ZrC(100) contact to PtS<sub>2</sub> monolayer / r2SCAN+rVV10 / work of separation without relaxation: 0.725 J m⁻² / interlayer distance: 2.84 angstrom / contact work function: 4.00 eV / vacuum level shift on adding the 2D layer: 0.884 eV
TiN(110) contact to Sb<sub>2</sub>Te<sub>3</sub> monolayer / r2SCAN+rVV10 (remark: the sheet didn't stay whole) / work of separation without relaxation: 1.45 J m⁻² / interlayer distance: 2.53 angstrom / contact work function: 3.07 eV / vacuum level shift on adding the 2D layer: 1.14 eV
Ag(111) contact to SnO monolayer / r2SCAN+rVV10 / work of separation without relaxation: 0.815 J m⁻² / interlayer distance: 2.53 angstrom / contact work function: 4.53 eV / vacuum level shift on adding the 2D layer: -0.957 eV
VS<sub>2</sub> contact to PdS<sub>2</sub> monolayer / r2SCAN+rVV10 / work of separation without relaxation: 0.325 J m⁻² / interlayer distance: 2.98 angstrom / contact work function: 5.67 eV / vacuum level shift on adding the 2D layer: -0.183 eV
Ti(10-10) contact to WSe<sub>2</sub> monolayer / r2SCAN+rVV10 (remark: the sheet didn't stay whole) / work of separation without relaxation: 2.14 J m⁻² / interlayer distance: 2.09 angstrom / contact work function: 3.97 eV / vacuum level shift on adding the 2D layer: 0.373 eV
Mo(100) contact to PdSe<sub>2</sub> monolayer / r2SCAN+rVV10 (remark: the sheet didn't stay whole) / work of separation without relaxation: 5.27 J m⁻² / interlayer distance: 1.59 angstrom / contact work function: 3.89 eV / vacuum level shift on adding the 2D layer: 1.18 eV
Cd(0001) contact to PtS<sub>2</sub> monolayer / r2SCAN+rVV10 / work of separation without relaxation: 0.562 J m⁻² / interlayer distance: 2.96 angstrom / contact work function: 3.87 eV / vacuum level shift on adding the 2D layer: 1.00 eV
WSi<sub>2</sub>(110) contact to phosphorene monolayer / r2SCAN+rVV10 / work of separation without relaxation: 1.86 J m⁻² / interlayer distance: 2.47 angstrom / contact work function: 4.27 eV / vacuum level shift on adding the 2D layer: 0.275 eV